Calculations on TlSe-type InGaSe₂ with G0W0 from r²SCAN yield a G₀W₀ IMFP for 5 eV electrons of 3.5 nm.
With G0W0 from r²SCAN, we obtain for tetragonal In₄GeBi₂Te in #121 a G₀W₀ IMFP for 5 eV electrons of 2.3 nm, an inelastic lifetime τ of 2 eV holes in the G0W0 approximation of 21.6 fs and an inelastic scattering length of holes at 2 eV in the G0W0 approximation of 6.4 nm.